With r²SCAN+rVV10, we obtain for a single Re adatom on Ta(110) a d_min(adatom–Ta) at the lowest-energy adsorption site of 2.44 angstrom, a had at the global-minimum site (zero at the clean surface's outermost atom) of 1.65 angstrom, a Bader charge at the most stable site of -1.03 e and a Hirshfeld spin moment (absolute value) of the adsorbed atom at its global-minimum adsorption site of 0.00 μB.